Formula; System; Functional; Remark; Zero-point energy contribution to the sublimation enthalpy [kJ/mol]
sublimation 1/2 Li2(hmds)2(C4H10O)2(s) → LiC10H28NOSi2(g) (C4H10O has SMILES CCOCC); molecular solid, space group: P-4n2, formula units per primitive cell: 2; rev-vdW-DF2; this method missed its lab check on differences between like compounds; -6.8